{"compound": "tetragonal perovskite PbTiO3", "system": "under uniaxial strain of +0.8% in the [001] direction", "method": "revPBE", "strain energy [meV per atom]": -0.003, "uniaxial stress σ (positive in tension) [GPa]": 0.271}